First-principles data

| compound | symmetry | theory | result |
|---|---|---|---|
| F-43m ZnTe(110) on I-42d CdSnAs2(110) | - | r²SCAN+rVV10 with HSE06 band edges | valence offset (film less substrate) -0.197 eV |
| ML hafnium diselenide/iridium ditelluride interface | - | r²SCAN+rVV10 | unrelaxed work of separation 0.281 J/m²; spacing 3.40 Å; work function of the contact 5.12 eV; change of vacuum level on adding the sheet -0.0494 eV |
| α-Al(111) deposited on hexagonal Zr$_5$Al$_3$C(0001), lattice match 2 | - | r²SCAN+rVV10 | shortest distance across 2.05 Å |
| Ga$_2$GeMgO$_6$ | P2$_1$/c, no. 14 | DFT (r2SCAN) | shear modulus 75 GPa; Young's modulus 193 GPa |